Crystal  Symmetry  System  Theory  Remark  Result  observed
pyrochlore Lu2V2O7  -  -2.4% uniaxial strain along [110]  r²SCAN+D3(BJ)  -  total magnetic moment per atom 0.18 μB per atom  unstrained Lu2V2O7 (pyrochlore, Fd-3m): saturation moment per atom = 0.169 μB (4.2 K)
monoclinic Ba2MgCdZn2Se6  C2/m  -1.6% biaxial strain in the (010) plane  DD-RSH-CAM  -  computed band gap 3.10 eV  -
tetragonal Fe7Ga  I4/mmm  -  PBEsol  -  Debye temperature ΘD from the average sound velocity 463.5 K  -
wurtzite ZnO  P63mc  -3% biaxial strain in the (10-10) plane  PBEsol  -  ΔE vs. the undeformed cell 11.85 meV/atom; ⟨σ∥⟩ (tension positive) -5.258 GPa  -
orthorhombic Ba4SbAs  Cmcm  -  WC  -  electronic DOS in a window of about ±0.4 eV centered on the Fermi energy 0.576 states/eV per atom  -
triclinic YPSe4  P-1  -  r²SCAN+D3(BJ)  -  me* 0.68 m_e  -
trigonal Sn6S5Se  P-3m1  -  PBEsol  without LO-TO splitting  highest optical phonon frequency at Γ 226 cm-1  -
Au2In  I4/mmm  -  HSE06  -  electronic DOS in a window of about ±0.2 eV centered on the Fermi energy 0.277 states/eV per atom; average vF 13.41 10⁵ m/s  -
Ba2Mg2TeSe3  Pm  -  r²SCAN  -  computed band gap 2.06 eV  -
orthorhombic SrInAlTe2Se2  Pnc2  -  PET-MAD-S 1.6 (machine-learned potential)  -  polycrystalline shear wave velocity 1.782 km s⁻¹; Debye temperature ΘD from the average sound velocity 185.1 K  -
monoclinic Cd3InGa2P3Se3  Cm  -  rMS-RPBEl  -  me* 0.07 m_e  -
tetragonal TaZnGaMg  I-4m2  on the lattice of TaZnGaAl  MACE-MPA-0 (machine-learned potential)  -  minimum optical phonon frequency ω_min at the Γ point (imaginary modes negative) 121.7 cm-1  -
tetragonal SrCo2Ge2  I4/mmm  on the lattice of SrRu2Ge2  HSE06  -  total magnetic moment per atom 0.81 μB per atom  -
tetragonal Hf3ZrZn2In2  I4mm  -  r²SCAN  -  E_f -0.25 eV atom⁻¹  -
orthorhombic TiNiB4  Cmmm  -  PET-OMat-S (machine-learned potential)  -  compression modulus 226 GPa  -
Hf3Se2Te4  P-3m1  -  HSE06+D3(BJ)  -  E_f -1.16 eV atom⁻¹  -
tetragonal Zr2RuZn2  I4/mmm  -  optB88-vdW  doubtful: it includes the strain energy of another functional's geometry  E_f -0.32 eV atom⁻¹  -
BeGeN2  I-42d  -  mBJ+SOC  -  me* 0.41 m_e  -
AuIn3As2Te2  P-4m2  on the lattice of AgIn3As2Te2  r²SCAN  -  mean nearest-neighbour (NN) spacing 2.695 Å; mean bond length between the Au site and its 4 nearest neighbours 2.734 Å  -
tetragonal Y2WMo  P4mm  -  PET-OMat-S (machine-learned potential)  -  E_f 0.19 eV atom⁻¹  -
cubic Ti2RuCu  Fm-3m  -  HSE06  -  E_f -0.44 eV atom⁻¹  -
CrB-type molybdenum monoboride  -  +1% biaxial strain in the (010) plane, other dimensions held  WC  -  electronic DOS in a window of about ±0.2 eV centered on the Fermi energy 0.464 states/eV per atom; average vF 5.651 10⁵ m/s  -
cubic Sc3AlN4  Pm-3m  +4.5% biaxial strain in the (001) plane, other dimensions held  WC  -  computed band gap 0.36 eV  -
trigonal Mg2CdZnO4  P3m1  -  B1WC  -  computed minimum vertical band gap 2.269 eV  -
Cu3Al  I4/mmm  -  vdW-DF3-opt2  doubtful: it includes the strain energy of another functional's geometry  energy difference ΔE with respect to the Fm-3m phase -20.16 meV/atom  -
hexagonal Mg3Cu2Ag3  P-62m  on the lattice of Mg3Pd2Ag3  PBEsol  -  electronic DOS in a window of about ±0.2 eV centered on the Fermi energy 0.318 states/eV per atom  -
Ba3Hf2ZrO9  Cmmm  -  PBEsol  -  static k value 54.7  -
cubic LiScPtSn  F-43m  +1% biaxial strain in the (001) plane  r²SCAN  -  computed band gap 0.92 eV  -
trigonal LaYGa2Ge2  P-3m1  -  PET-OMat-S (machine-learned potential)  doubtful: this method may have relaxed the cell to another structure than the given one  minimum optical phonon frequency ω_min at the Γ point (imaginary modes negative) 95.30 cm-1  -
hexagonal LaTeF  P63/mmc  -  PET-MAD-S 1.6 (machine-learned potential)  without LO-TO splitting  highest optical phonon frequency at Γ 248 cm-1  -
hexagonal zinc sulphide  P63mc  +1% biaxial strain in the (0001) plane  PBEsol  -  computed band gap 1.99 eV  unstrained ZnS (β (cubic)): band gap = 3.6 eV (direct)
trigonal cerium oxytelluride  P-3m1  -  TM  -  E_f -2.87 eV atom⁻¹  -